First-principles data

* GaB3P4 in P-43m, cubic: PBE+D3(BJ) frequency of the lowest Γ-point optical mode (negative values denote imaginary frequencies) 173.5 cm⁻¹
* intermetallic MoRu2Pt2Al4 in P3m1, trigonal: r2SCAN atomic volume 17.1 A^3/atom
* GaB2PAs2 in P3m1, trigonal: MACE-MPA-0 (machine-learned potential) frequency of the lowest Γ-point optical mode (negative values denote imaginary frequencies) 84.40 cm⁻¹
* CuPt-ordered InGaP2: PBEsol atomic volume 22.7 A^3/atom
* τ-AlMn in P4/mmm: WC net magnetization 1.16 Bohr magnetons per atom
* intermetallic MnPtPdNi in Pmmm, orthorhombic: PET-OMat-S (machine-learned potential) atomic volume 13.9 A^3/atom
* tungsten(IV) sulfide, 2D sheet: HSE06@PBE valence band maximum below the vacuum level 5.90 eV
* titanium aluminum germanide Ti3AlGe in Pm-3m, cubic: PBEsol atomic volume 19.8 A^3/atom
* indium aluminum phosphide InAlP2 in P-4m2, tetragonal, +1% strain along [110], no Poisson relaxation: GFN1-xTB (tight binding) (remark: without LO-TO splitting) highest optical phonon frequency at Γ 359 cm⁻¹
* gold vanadium oxide AuVO2 in R-3m, rhombohedral, without spin polarization: LDA DOS near EF (about ±0.4 eV) 0.669 states/eV per atom
* Ge4S2SeTe in Pm, -2% biaxial strain in the (001) plane: rev-vdW-DF2 atomic volume 22.7 A^3/atom
* gallium aluminum arsenide GaAl2As3 in I-4m2, tetragonal, +1% equibiaxial strain in (001): PBE (remark: doubtful) static εr 13.4